First-principles data

We ran transition-state theory on rev-vdW-DF2//r2SCAN+rVV10 on the reaction [C2H5O]* + Hf(NEtMe)4 → NEtMe* + [C2H5O]Hf(NEtMe)3 (Hf(NEtMe)4 = tetrakis(ethylmethylamido)hafnium) at a full inhibitor layer of ethanol (bound by EtOH + OH* → C2H5O* + H2O; 5.9 per nm²) on amorphous HfO$_{2}$ with 6.7 OH/nm² (supercell area 1.19 nm², p$_{gas}$ = 10 Pa) (remark: not checked against measurements; crowded by its periodic images; from a constrained structure, not a true saddle; one patch of a glass that a learned potential made; with estimated vibrations) and found that its Arrhenius activation energy of the reaction from the adsorbed state (250 °C) is 3.04 eV and its log10 of the rate constant of the reaction from the adsorbed state in s⁻¹ (250 °C) is -19.9.

When the reaction [C8H18O3P]H* + Ru(EtCp)2 → [C8H18O3P]Ru(EtCp)* + EtCpH (Ru(EtCp)2 = bis(ethylcyclopentadienyl)ruthenium) at a full inhibitor layer of octylphosphonic acid (bound by OctPO3H2 → PC8H18O3* + ½ H2; 5.7 per nm²), less one molecule per cell, on clean Ru(0001) surface (supercell area 1.57 nm², p$_{gas}$ = 10 Pa) is calculated with transition-state theory on r2SCAN+rVV10 (remark: not checked against measurements; a higher saddle may lie on the way; a product has no bond to the surface, and might desorb; an inhibitor lifts off the surface, over an unknown barrier; an unconfirmed saddle; the product can fall back, so it assumes a further step that takes 1 s; the reference layer relaxed to a lower form; the separated products may be too high; with estimated vibrations), the log10 of the net rate per site in s⁻¹, ignoring competing reactions (150 °C) is -40.9, the log10 of the net rate per site in s⁻¹, ignoring competing reactions (250 °C) is -35.5 and the log10 of the net rate per site in s⁻¹, ignoring competing reactions (350 °C) is -29.4.

When the reaction [C5H7O2]* + Ru(EtCp)(NC4H4) → EtCp* + [C5H7O2]Ru(NC4H4)* (Ru(EtCp)(NC4H4) = (ethylcyclopentadienyl)(pyrrolyl)ruthenium) at a full inhibitor layer of acetylacetone (enol) (bound by Hacac → C5H7O2* + ½ H2; 3.4 per nm²) on pristine TiN(100) (supercell area 1.78 nm², p$_{gas}$ = 10 Pa) is calculated with transition-state theory on r2SCAN+rVV10 (remark: not checked against measurements; from a constrained structure, not a true saddle; its electronic state is in doubt; with estimated vibrations), the log10 of the prefactor of the reaction from the adsorbed state in s⁻¹ (250 °C) is 13.1 and the log10 of the rate constant of the reaction from the adsorbed state in s⁻¹ (250 °C) is -51.7.

When the reaction O-H* + Hf(NMe2)4 → O-Hf(NMe2)3* + HNMe2 (Hf(NMe2)4 = tetrakis(dimethylamido)hafnium) at a full inhibitor layer of (dimethylamino)trimethylsilane (bound by SiMe3(NMe2) + H* → SiC3H9* + C2H7N; 3.4 per nm²), less one molecule per cell, on Si(100)-(2×1):OH,H (one pair per dimer, OH confined to one side of the dimer row) (1.18 nm² surface unit cell) is calculated with rev-vdW-DF2//r2SCAN+rVV10 (remark: not checked against measurements), the reaction energy (from the separated reactants to the adsorbed products) is -1.19 eV and the reaction energy (from the separated reactants to the separated products) is -1.31 eV.

We ran transition-state theory on optB88-vdW//r2SCAN+rVV10 on HfCl4 adsorbed on a full inhibitor layer of CF3C2H4SH (bound by CF3C2H4SH → C3H4SF3* + ½ H2; 6.1 per nm²) on clean W(110) surface (supercell area 1.48 nm², p$_{gas}$ = 10 Pa) (remark: not checked against measurements; with estimated vibrations) and found that its log10 of the equilibrium fractional coverage by the intact molecule, ignoring reactions (250 °C) is -9.2.

When the reaction O-[C6H11]* + HfCl4 → O-HfCl3* + [C6H11]Cl at a full inhibitor layer of 3-hexyne (bound by hexyne + H* → C6H11*; 2.7 per nm²) on native oxide of tungsten, modeled as amorphous WO$_{3}$ with 4.1 OH per nm² (supercell area 1.46 nm², p$_{gas}$ = 10 Pa) is calculated with transition-state theory on HSE06-D3(BJ)//r2SCAN+rVV10 (remark: not checked against measurements; from a constrained structure, not a true saddle; one patch of a glass that a learned potential made; with estimated vibrations), the log10 of the rate constant of the reaction from the adsorbed state in s⁻¹ (250 °C) is -7.0.

We ran transition-state theory on optB88-vdW//r2SCAN+rVV10 (no better than guessing on published processes) on the initial uptake of TiI4 with no inhibitor on bare Cu(111) against SiOCH (modelled by methylated amorphous SiO$_{2}$ with 2.8 Si-CH$_{3}$ and 1.4 OH per nm²) (precursor pressure at the surface 10 Pa) (remark: r2SCAN+rVV10 missed its lab check on sticking probabilities; first steps on ideal surfaces, not a film's selectivity; one patch of a glass that a learned potential made; the limits are for a further step that takes 1 s or no time; the slab may have a lower form; this approach missed its lab check on selectivity; uptake on Cu(111) may be too high) and found that its lower limit of log10 of the uptake rate on Cu(111) over that on SiOCH (550 °C) is -0.4 and its upper limit of log10 of the uptake rate on Cu(111) over that on SiOCH (550 °C) is 2.9.

We ran r2SCAN+rVV10 on the reaction Hf(NMe2)4 → Hf(NMe2)3* + NMe2* (Hf(NMe2)4 = tetrakis(dimethylamido)hafnium) at a full inhibitor layer of octylphosphonic acid (bound by OctPO3H2 → PC8H18O3* + ½ H2; 5.4 per nm²), less one molecule per cell, on bare Cu(111) (1.48 nm² cell) (remark: not checked against measurements; a surface atom is drawn up, over an unknown barrier; from a constrained structure, not a true saddle; its electronic state is in doubt; the inhibitors move aside, over an unknown barrier; the reference layer relaxed to a lower form) and found that its transition-state energy (relative to the separated reactants) is 4.61 eV and its activation barrier (from the adsorbed state) is 5.14 eV.

We ran transition-state theory on rev-vdW-DF2//r2SCAN+rVV10 on the reaction O-H* + Ta(NtBu)(NMe2)3 → O-Ta(NtBu)(NMe2)2* + HNMe2 (Ta(NtBu)(NMe2)3 = (tert-butylimido)tris(dimethylamido)tantalum) at a full inhibitor layer of (dimethylamino)trimethylsilane (bound by SiMe3(NMe2) + H* → SiC3H9* + C2H7N; 2.8 per nm²), less one molecule per cell, on amorphous SiO$_{2}$ with 4.1 OH/nm² (supercell area 1.45 nm², p$_{gas}$ = 10 Pa) (remark: not checked against measurements; includes a rearrangement of the surface; one patch of a glass that a learned potential made; the slab has a lower form; with estimated vibrations) and found that its log10 of the reverse rate constant in s⁻¹ (250 °C) is 8.0 and its log10 of the reaction probability per collision (250 °C) is -2.2.

When Hf(NO3)4 adsorbed on (0001) surface of wurtzite CoO bearing 5.7 bridging OH groups per square nanometre, representing cobalt native oxide (supercell area 1.40 nm², p$_{gas}$ = 10 Pa) is calculated with transition-state theory on r2SCAN+rVV10 (remark: not checked against measurements; includes a rearrangement of the surface; the adsorbed molecule has a nearly broken bond), the log10 of the equilibrium fractional coverage by the intact molecule, ignoring reactions (250 °C) is 0.0.

We ran transition-state theory on r2SCAN+rVV10 on the reaction [C2H5S2]* + Ru(tmm)(CO)3 → [C2H5S2]Ru(tmm)(CO)2* + CO (Ru(tmm)(CO)3 = tricarbonyl(trimethylenemethane)ruthenium) at a full inhibitor layer of 1,2-ethanedithiol (bound by ethanedithiol + NH2* → C2H5S2* + NH3; 3.4 per nm²) on a-Si$_{3}$N$_{4}$ with 4.3 NH$_{2}$/nm² and 4.3 NH/nm² (supercell area 1.16 nm², p$_{gas}$ = 10 Pa) (remark: not checked against measurements; its edge-sharing tetrahedra may be unusually reactive; one patch of a glass that a learned potential made; the reference layer relaxed to a lower form; the slab has a lower form; with estimated vibrations) and found that its Arrhenius activation energy of desorption of the gaseous product (250 °C) is 0.13 eV, its log10 of the prefactor of desorption of the gaseous product in s⁻¹ (250 °C) is 14.2 and its log10 of the rate constant of desorption of the gaseous product in s⁻¹ (250 °C) is 13.0.

When the initial uptake of (cyclopentadienyl)tris(dimethylamido)hafnium with no inhibitor on bare Cu(111) against bare a-HfO$_{2}$ (precursor pressure at the surface 10 Pa) is calculated with transition-state theory on rev-vdW-DF2//r2SCAN+rVV10 (no better than guessing on published processes) (remark: this method missed its lab check on sticking probabilities; first steps on ideal surfaces, not a film's selectivity; one patch of a glass that a learned potential made; this approach missed its lab check on selectivity; uptake on Cu(111) may be too high; uptake on bare HfO2 may be too high), the log10 of the uptake rate on Cu(111) over that on bare HfO2 (150 °C) is -1.6, the log10 of the uptake rate on Cu(111) over that on bare HfO2 (250 °C) is -2.5 and the log10 of the uptake rate on Cu(111) over that on bare HfO2 (350 °C) is -3.1.